{"compound": "AlCu₂Co₂", "space_group": "No. 139", "system": "(001) surface, thickness t = 7.1 Å", "method": "BEEF-vdW", "density of states within about 0.2 eV of the Fermi level [states/eV per atom]": 1.174, "spin polarisation near the Fermi level [%]": -73.15, "largest spin moment on one atom [μB]": 0.792}
{"compound": "Pd9Al2Bi", "space_group": "P4/mmm", "system": "Sn substituting for Bi, 1 in 4", "method": "r²SCAN", "lattice constant a [Å]": 3.979, "lattice constant c [Å]": 11.64, "change in volume per atom [%]": -0.229}
{"compound": "TiNi2Cu", "space_group": "Pmmn", "system": "(100) surface, 4.2 Å film", "method": "HSE06", "density of states within about 0.2 eV of the Fermi level [states/eV per atom]": 0.369}
{"compound": "Cu₃Pd₃Mg₂", "space_group": "No. 47", "system": "neutral magnesium antisite on the copper site (Mg_Cu) (next to 4 Cu, 4 Mg and 4 Pd), 32-atom supercell", "method": "r²SCAN", "mean outward shift of the defect site's first shell of neighbours [Å]": 0.066, "largest shift of a host atom [Å]": 0.153}
{"compound": "Ga₆P₂AsSb₃", "space_group": "No. 1", "system": "neutral gallium self-interstitial (Gaᵢ), 24-site supercell, all Δμ = 0 relative to the elemental phases", "method": "r²SCAN-L", "remark": "doubtful: it includes the strain energy of another functional's geometry", "formation energy [eV]": 1.98}
{"compound": "In2Ga3As3Sb2", "space_group": "I-4m2", "method": "HSE06", "computed widest gap near the Fermi level [eV]": 0.431, "computed gap between filled and empty levels [eV]": 0.431}
{"compound": "InAgGeSe₄", "space_group": "No. 82", "system": "neutral vacancy on the indium sublattice (V_In), 35-atom supercell", "method": "r²SCAN", "computed widest gap near the Fermi level [eV]": 0.609, "computed gap between filled and empty levels [eV]": 0.502, "lab value": "undoped InAgGeSe4 (tetragonal): band gap 1.58 eV"}
{"compound": "Pd2InSb", "space_group": "P21/c", "system": "(001) surface, 9.2 Å film", "method": "LDA", "work function [eV]": 4.52}
{"compound": "PdNbTa", "space_group": "No. 129", "system": "(100) surface, thickness t = 6.5 Å", "method": "HSEsol+SOC", "remark": "doubtful: it includes the strain energy of another functional's geometry", "surface energy [J/m²]": 2.98}
{"compound": "TlO₄Br", "space_group": "No. 62", "system": "(001) surface, thickness t = 3.8 Å", "method": "r²SCAN", "mean distance to the nearest neighbour [Å]": 1.839, "distance between the film's outermost nuclei [Å]": 2.776, "shortest distance between two atoms [Å]": 1.623}
{"compound": "SnSiGe2", "space_group": "Pmc21", "system": "In substituting for Sn (site 2 of 2), 1 in 8", "method": "PBEsol", "remark": "doubtful", "substitution energy [eV]": 0.32}
{"compound": "Sn₂TiS₆", "system": "niobium on the titanium site (Nb_Ti) in a sheet, on 1 of 4 sublattice sites", "method": "HSE06", "work function [eV]": 6.05}